LAK on r²SCAN geometries run on melt-quenched amorphous InGaZnO4 (quench rate 3 K/ps), In atom (neighbours O at 2.17, 2.17, 2.20, 2.20 and 2.20 Å; H at 1.94 Å; nearest metal Zn at 2.99 Å; 1.94 Å from the defect) at an O vacancy holding one H (charge 0; as H on metal; the missing O was bonded to 2 In and 1 Ga; nearest metals Ga at 1.7 Å, In at 2.0 Å, In at 2.4 Å, Ga at 3.3 Å and Zn at 3.4 Å) (remark: not checked against measurements; a learned potential made the glass; it may ionize in a larger cell; the isotropic part lacks core polarization; this form is never the stable one in HSE06) finished: isotropic ¹¹⁵In hyperfine coupling = 461 MHz, principal ¹¹⁵In hyperfine value (smallest in size) = 441 MHz, principal ¹¹⁵In hyperfine value (middle in size) = 443 MHz, principal ¹¹⁵In hyperfine value (largest in size) = 499 MHz
RPBE//rev-vdW-DF2 run on reaction Ru(CH3)Cp(CO)2* + H* → RuCp(CO)2* + CH4* on Ru(0001) precovered with 10.1 H per nm², slab area 1.59 × 10⁻¹⁴ cm² per cell (remark: the search may have missed a lower arrangement of the layer; the clean surface's value is doubtful; the clean surface's cell may differ in width) finished: energy of the transition state less that on the clean surface, both relative to the gas = 0.37 eV
DFT (r2SCAN) run on V_O–N complex near the a-Al2O3/β-Ga2O3(-201) interface, 1.1 Å into the a-Al2O3 from interface 1 (remark: one site in one model; the same calculation in HSE06 missed its lab check) finished: transition level above valence band of β-Ga2O3 (0/-1) = 2.26 eV
hybrid DFT (HSE06) run on wurtzite zinc oxide (P63mc), technetium at the zinc position, charge +2, spin 1/2, about Cs symmetry, nucleus: O with 3 Zn at 2.02 Å and 1 Tc at 2.09 Å, 2.09 Å from the atom with the most spin (remark: the ground state is unsure; rough, as it's sensitive to the k-mesh) finished: principal ¹⁷O hyperfine value (smallest in size) = 4.78 MHz, principal ¹⁷O hyperfine value (middle in size) = 5.81 MHz, principal ¹⁷O hyperfine value (largest in size) = -11.8 MHz, core-polarization part of the isotropic ¹⁷O hyperfine coupling = 2.96 MHz
DD-r²SCAN run on 2H-aluminum nitride, nearest-neighbor H_i–Mg_Al pair, spin state with total moment 1 μB for defect charge -1 and 0 μB for defect charge -2 (remark: one charge is never the lowest (negative U); the pair isn't bound at some charges) finished: transition level above valence band (-1/-2) = 3.38 eV, transition level below conduction band (-1/-2) = 3.26 eV
rev-vdW-DF2 run on AlHCl2* on Al/Ru-terminated RuAl(110) (remark: this method missed its lab check; some starts fell apart, so it may be short-lived) finished: adsorption energy (negative if bound) = -2.92 eV, formation energy (against Al(s), HCl(g) and H2(g)) = -4.59 eV
HSE06 + one-dimensional multiphonon theory run on wurtzite gallium(III) nitride, nearest-neighbor N_i–As_N pair, spin state with total moment 1 μB for defect charge +2 and 0 μB for defect charge +1 (remark: it has rearranged away from the named sites; one charge is never the lowest (negative U); the pair isn't bound at some charges; other routes probably dominate; depends on where the coupling is taken; such values missed their lab check badly, and real capture can be far faster) finished: direct multiphonon capture cross-section at 300 K (electron capture at charge +2) = 2.6e-20 cm², direct multiphonon capture cross-section at 150 K (electron capture at charge +2) = 3.4e-21 cm², direct multiphonon capture cross-section at 450 K (electron capture at charge +2) = 2.2e-19 cm², direct multiphonon capture coefficient at 300 K (electron capture at charge +2) = 6.7e-13 cm³/s, activation energy of the capture cross-section near 300 K (electron capture at charge +2) = 0.12 eV
LAK on r²SCAN geometries run on amorphous In-Zn oxide (In:Zn = 1:5), In atom (bonded to 5 O; 3.09 Å from the defect) at an O vacancy with one H 2.2 Å away (charge -1; as H on metal; the missing O was bonded to 4 Zn; the metals nearest to the vacant site are Zn at 1.6 Å, Zn at 1.6 Å, Zn at 1.9 Å, Zn at 2.3 Å and Zn at 3.4 Å) (remark: such values missed their lab check, which had only other elements; a learned potential made the glass; it may ionize in a larger cell; metals trap two of the electrons, and in HSE06 such forms are almost never as stable as charge +1; the sign means little, as η is near 1) finished: quadrupole coupling C_Q of ¹¹⁵In = -118 MHz
rev-vdW-DF2 run on Pd substituting for one Rh atom at a depth of 1.2 Å in Rh(110) (remark: this method missed its lab check on pure metals) finished: substitution energy (Pd taken from solid Pd, Rh returned to solid Rh) = 0.20 eV, segregation energy (from the like site 5.2 Å deep, negative if this site is favored) = -0.09 eV
DFT-PBEsol run on nickel monosilicide (Pnma, orthorhombic), cobalt atoms randomly occupying nickel lattice sites, defect-to-lattice-site ratio 3.1:100, corresponding to 6% of the nickel positions finished: shortest distance from Co to the nearest Co = 2.66 Å, shortest distance from Co to the nearest Ni = 2.64 Å, shortest distance from Co to the nearest Si = 2.24 Å, shortest distance from Ni to the nearest Ni = 2.63 Å, shortest distance from Ni to the nearest Si = 2.25 Å, shortest distance from Si to the nearest Si = 2.56 Å
hybrid DFT (HSE06) run on O vacancy with added F near the amorphous Al2O3/amorphous SiO2 interface, 2.6 Å into the a-Al2O3 from interface 1 (remark: one site in one model) finished: net spin moment (charge state -1) = 0.00 μB, length of the F atom's shortest bond, to Al (charge state -1) = 1.717 Å, intrinsic atomic orbital (IAO) charge of the F atom (charge state -1) = -0.50 e
G0W0@ωB97X-D3(BJ)//ωB97X-D3(BJ) run on gaseous CClI3, name: chlorotriiodomethane (remark: not checked against measurements) finished: binding energy of occupied level 9 (counted from the highest, with levels of like energy grouped) = 21.8 eV, binding energy of occupied level 10 (counted from the highest, with levels of like energy grouped) = 23.6 eV, binding energy of occupied level 11 (counted from the highest, with levels of like energy grouped) = 27.3 eV